DFT results

When the reaction O-H* + SiMe2Cl2 → O-SiMe2Cl* + HCl (first ligand exchange) on amorphous SiO2 with a surface OH density of 4.1 nm⁻² (simulation box cross-sectional area: 1.45 nm2) is calculated with transition-state theory on HSE06-D3(BJ)//r2SCAN+rVV10 (remark: r2SCAN+rVV10 missed its lab check on barriers; one patch of a glass that a learned potential made), the decadic logarithm of the rate of passage over the barrier (s⁻¹ per empty site) starting from gas at 1 Torr and 200 °C is -5.7, the decadic logarithm of the rate of passage over the barrier (s⁻¹ per empty site) starting from gas at 1 Torr and 300 °C is -4.6, the decadic logarithm of the rate of passage over the barrier (s⁻¹ per empty site) starting from gas at 1 Torr and 400 °C is -3.8, the log10(kf/s⁻¹) at 100 °C starting from the adsorbed pre-reaction complex is -7.8, the log10(kf/s⁻¹) at 200 °C starting from the adsorbed pre-reaction complex is -3.7 and the log10(kf/s⁻¹) at 300 °C starting from the adsorbed pre-reaction complex is -1.1.
When an oxygen-site vacancy paired with a lanthanum substitutional on hafnium in ferroelectric orthorhombic HfO2 (charge 0, spin 1/2, on the O site with 3 Hf at a mean 2.10 Å, about C1 symmetry, nucleus: Hf with 7 O at 2.02 to 2.26 Å, 3.5 Å from the atom with the most spin) is calculated with hybrid DFT (HSE06) (remark: the electron may be partly the host's own), the Voronoi spin population of the atom is 0.007 electrons, the s-orbital spin population in the atom's PAW sphere is 0.001 electrons and the d-orbital spin population in the atom's PAW sphere is 0.005 electrons.
We ran r2SCAN+rVV10 on the etch step (*O)(*Si)(*SiF)SiF + F2(g) → (*O)(*SiF)SiF2 + *SiF (F2 breaking the Si-Si back bond; O inserted in one of its back bonds) on F-terminated Si(100)-(2×1) (one F per dimer atom) (simulation box with 1.18 nm² in-plane area) and found that its change in zero-point energy from the separated reactants to the product is 0.08 eV.
We ran DD-r2SCAN + one-dimensional multiphonon theory with HSE06 coupling on a nitrogen-site vacancy paired with a gallium substitutional on aluminum in AlN (total magnetic moment 1 μB for q = 0 and 0 μB for q = -1, metastable configuration at q = 0) (remark: a lower electronic state was found; such values missed their lab check badly, and real capture can be far faster) and found that its direct multiphonon electron capture cross-section at 300 K, charge state 0 is 4.6e-19 cm².
We ran hybrid DFT (HSE06) on N substituting for O near the interface of SiO2 on Si3N4 (0.3 Å into the amorphous SiO2 from interface 2, at a site bonded to 2 Si, Fermi level at the VBM of amorphous Si3N4, against N2 molecules and O2 molecules) (remark: one site in one model; not checked against measurements) and found that its E^f (q = +1) is 6.45 eV, its E^f (q = 0) is 5.33 eV and its E^f (q = -1) is 5.77 eV.